DFT results

We ran OFR2 on Y6Sb3Te2Se (space group C2/m, monoclinic) and found that its DOS within ~0.4 eV of EF is 0.387 states/eV per atom and its Y2SbTe–Y2SbSe mixing energy (P4/mmm endmembers as reference) is -3.097 meV per atom.
We ran BLYP on LaNiO3 (space group R-3c, rhombohedral) and found that its DOS within ~0.4 eV of EF is 0.360 states/eV per atom, its spin polarization around the Fermi energy is -12.87 % and its largest on-site spin moment is 0.253 Bohr magnetons.
When In3N2 (space group C2/m) is calculated with r²SCAN+D3(BJ), the DOS within ~0.4 eV of EF is 0.117 states/eV per atom.
We ran rVV10 on Nb2TiSnS8 (space group P-1, triclinic) (+1.5% [001] uniaxial strain) and found that its DOS within ~0.4 eV of EF is 0.422 states/eV per atom, its energy difference ΔE with respect to the unstrained lattice is 1.572 meV per atom and its longitudinal stress in uniaxial tension (+) or compression (−) is 1.598 GPa.
When CaMgPtGaO6 (space group R3) is calculated with r2SCAN meta-GGA, the DOS within ~0.4 eV of EF is 0.464 states/eV per atom, the highest phonon frequency at q = 0 for the cell used in the calculation is 717.7 1/cm and the Mg2PtGaO6–Ca2PtGaO6 mixing energy (R3 endmembers as reference) is 45.58 meV per atom.
We ran WC on Al2Pt (space group I4/mcm) and found that its DOS within ~0.4 eV of EF is 0.394 states/eV per atom.
We ran vdW-DF-cx on WTiMo2Te8 (space group Pmm2, orthorhombic) (P = 1 GPa) and found that its DOS within ~0.4 eV of EF is 0.461 states/eV per atom.
We ran HSE12s on CrCo3Ni (space group Cm, monoclinic) (remark: doubtful: it relaxed to a cell whose proportions differ from the given one's by over 8%) and found that its DOS within ~0.4 eV of EF is 0.227 states/eV per atom, its spin polarization around the Fermi energy is 25.72 % and its largest on-site spin moment is 3.804 Bohr magnetons.
When W2Al (space group I4/mmm) is calculated with r2SCAN meta-GGA (remark: doubtful: the average over energy may be far from the value at the Fermi level itself, and can even change the other way), the DOS within ~0.4 eV of EF is 0.599 states/eV per atom.
When Ta3VPt4 (space group I4/mmm) is calculated with r²SCAN+SOC, the DOS within ~0.4 eV of EF is 0.605 states/eV per atom and the VPt–TaPt mixing energy (P4/mmm endmembers as reference) is 5.324 meV per atom.
We ran WC on Ga5AlAs4N2 (space group P3m1, trigonal) and found that its DOS within ~0.4 eV of EF is 0.090 states/eV per atom.
When Y4CuAg3Sn2 (space group Cm, monoclinic) is calculated with DFT-LDA, the DOS within ~0.4 eV of EF is 0.672 states/eV per atom.
We ran r2SCAN meta-GGA on Sr2RuCdO6 (space group C2/m) and found that its DOS within ~0.4 eV of EF is 0.351 states/eV per atom, its spin polarization around the Fermi energy is 97.75 % and its largest on-site spin moment is 1.227 Bohr magnetons.
We ran r2SCAN meta-GGA on CrRh4CuGa2 (space group P4/mmm, tetragonal) (P = 5 GPa) and found that its DOS within ~0.4 eV of EF is 0.479 states/eV per atom, its highest phonon frequency at q = 0 for the cell used in the calculation is 289.4 1/cm and its largest on-site spin moment is 2.651 Bohr magnetons.
We ran r²SCAN+SOC on K3WS4 (space group I-43m, cubic) and found that its DOS within ~0.4 eV of EF is 0.550 states/eV per atom.
When Ag4Se3 (space group I41/amd) is calculated with DFT-LDA, the DOS within ~0.4 eV of EF is 0.363 states/eV per atom.
When La6Sb3Se2S (space group C2/m, monoclinic) (+1.5% [010] uniaxial strain) is calculated with GGA-PBEsol, the DOS within ~0.4 eV of EF is 0.468 states/eV per atom, the energy difference ΔE with respect to the unstrained lattice is 3.285 meV per atom and the longitudinal stress in uniaxial tension (+) or compression (−) is 2.237 GPa.
We ran HSE06 hybrid DFT on IrPtAg2Cu6 (space group Pm, monoclinic) and found that its DOS within ~0.4 eV of EF is 0.317 states/eV per atom.
When Hf3NbPdIn (space group Pm, monoclinic) is calculated with r2SCAN meta-GGA, the DOS within ~0.4 eV of EF is 0.783 states/eV per atom and the highest phonon frequency at q = 0 for the cell used in the calculation is 201.4 1/cm.
When rock-salt SnAs (space group Fm-3m, cubic) is calculated with r2SCAN meta-GGA, the DOS within ~0.4 eV of EF is 0.337 states/eV per atom.
We ran GGA-PBEsol on HfZrPt4Ni2 (space group I4/mmm, tetragonal) and found that its DOS within ~0.4 eV of EF is 0.338 states/eV per atom, its Voigt–Reuss–Hill shear modulus is 112.2 GPa, its isotropic Young's modulus in the Voigt–Reuss–Hill (VRH) scheme is 290.2 GPa, its highest phonon frequency at q = 0 for the cell used in the calculation is 219.9 1/cm, its HfPt2Ni–ZrPt2Ni mixing energy (P4/mmm endmembers as reference) is 0.757 meV per atom and its Hill-averaged Poisson ratio is 0.294.
We ran PBEsol+SOC on Ni4LiCu (space group P2/m, monoclinic) and found that its DOS within ~0.4 eV of EF is 1.244 states/eV per atom, its largest on-site spin moment is 0.417 Bohr magnetons and its magnitude of the largest atomic orbital magnetic moment is 0.042 Bohr magnetons.
When ScIr3B2 (space group P6/mmm, hexagonal) is calculated with HSE03, the DOS within ~0.4 eV of EF is 0.196 states/eV per atom.
When Ti3ZnAlIn (space group I4/mmm, tetragonal) is calculated with HSE06 hybrid DFT, the DOS within ~0.4 eV of EF is 0.628 states/eV per atom, the highest phonon frequency at q = 0 for the cell used in the calculation is 290.6 1/cm and the Ti3ZnAl2–Ti3ZnIn2 mixing energy (P4/mmm endmembers as reference) is 12.42 meV per atom.
When WCr2O8 (space group P-3m1, trigonal) is calculated with TASK, the DOS within ~0.4 eV of EF is 0.321 states/eV per atom.
When CoIrPt4 (space group C2/m, monoclinic) is calculated with SOGGA11, the DOS within ~0.4 eV of EF is 1.340 states/eV per atom, the spin polarization around the Fermi energy is -22.02 %, the largest on-site spin moment is 2.030 Bohr magnetons and the IrPt2–CoPt2 mixing energy (Immm endmembers as reference) is -14.40 meV per atom.
When TiAl3 (space group P-1) is calculated with BEEF-vdW, the DOS within ~0.4 eV of EF is 0.474 states/eV per atom.
We ran GGA-PBEsol on Sc4P3S (space group Pm-3m, cubic) and found that its DOS within ~0.4 eV of EF is 0.227 states/eV per atom, its Voigt–Reuss–Hill shear modulus is 71.83 GPa, its isotropic Young's modulus in the Voigt–Reuss–Hill (VRH) scheme is 176.2 GPa, its highest phonon frequency at q = 0 for the cell used in the calculation is 344.0 1/cm, its ScS–ScP mixing energy (Fm-3m endmembers as reference) is -52.05 meV per atom and its Hill-averaged Poisson ratio is 0.227.
When SnPb7Si4 (space group P1) is calculated with HLE17, the DOS within ~0.4 eV of EF is 0.390 states/eV per atom.
When ZrWSi (space group Pnma, orthorhombic) is calculated with GGA-PBEsol, the DOS within ~0.4 eV of EF is 0.414 states/eV per atom, the Voigt–Reuss–Hill shear modulus is 113.0 GPa, the isotropic Young's modulus in the Voigt–Reuss–Hill (VRH) scheme is 285.8 GPa, the Hill-averaged Poisson ratio is 0.265, the longitudinal sound velocity vl (polycrystalline) is 5.899 km/s and the polycrystalline transverse sound velocity is 3.337 km/s.
We ran HSE06 hybrid DFT on La2Ir2Pd (space group C2/m, monoclinic) and found that its DOS within ~0.4 eV of EF is 0.433 states/eV per atom.
When LuScIn2 (space group P4/mmm, tetragonal) is calculated with WC, the DOS within ~0.4 eV of EF is 0.826 states/eV per atom.